DFT results

According to DFT (r2SCAN), MnCu4Zn7 in P-1 has a resistivity × MFP, worst axis of 20.3 ×10⁻¹⁶ Ω m². According to DFT (r2SCAN), Sc2Sn in #62 has a resistivity × MFP, worst axis of 60.6 ×10⁻¹⁶ Ω m² and a current spin polarization of 13 %. At the DFT (r2SCAN) level, MgAg6Al2 in #136 shows a resistivity × MFP, worst axis of 12.5 ×10⁻¹⁶ Ω m². According to DFT (r2SCAN), Ta4FeC2 in #63 has a resistivity × MFP, worst axis of 26.0 ×10⁻¹⁶ Ω m² and a current spin polarization of 11 %.